Calculated properties

compound & space group & case & method & remark & result & experiment \\
\hline
La8P4Se2S & C2/m & - & r2SCAN & - & electronic density of states near the Fermi level (within about 0.4 eV) 0.547 states/eV per atom; Hill shear modulus 39.10 GPa; VRH-averaged elastic modulus E 98.49 GPa; ΔE_mix vs. C2/m La8P4S3 and C2/m La8P4Se3 6.464 meV atom⁻¹; polycrystalline Poisson's ratio ν (Hill average) 0.259; longitudinal sound speed in the polycrystalline material 4.725 km/s & - \\
Ni3Ge & - & (100) film, about 9 Å thick, with Ru for the outermost Ni & HISS & - & work function Φ 5.01 eV & - \\
Hg8MgCdSe8Te2 & C2 & - & PBEsol & - & ΔE_mix vs. Imm2 Hg4CdSe4Te and Imm2 Hg4MgSe4Te 0.283 meV atom⁻¹ & - \\
alpha-PbO2-type MgF2 & - & (0 1 0)-oriented surface, 5.6 Å thick layer & WC & - & calculated band-gap energy 6.57 eV & bulk MgF2 (P42/mnm): band gap = 12.2 eV \\
Ca2AuGa & P4/mmm & (1 1 0)-oriented surface, 5.0 Å thick layer & HISS+SOC & doubtful: it includes the strain energy of another functional's geometry & surface formation energy 0.60 J m⁻² & - \\
Co3Si & Cmcm & (0 1 0)-oriented surface, 11.0 Å thick layer & HSE06 & doubtful: the cells may be in different spin or electronic states, so their differences needn't come from the stated change & work function Φ 4.36 eV & - \\
RbMnO6I & P312 & neutral H interstitial, 27-atom cell, from the pure elements & PBEsol & - & defect formation energy -0.69 eV & - \\
B5P2AsSb2 & C2 & - & HSE06 & - & calculated maximum gap around the Fermi energy 1.682 eV; calculated highest occupied to lowest unoccupied eigenvalue gap 1.682 eV & - \\